- GaP, Si interstitial (Si_{i}): DD-RSH-CAM (remark: the guest may have taken a host atom's site) shortest Si–P bond length, q = 0 2.23 Å, shortest Si–P bond length, q = -1 2.33 Å, shortest Si–Ga bond length, q = -2 2.32 Å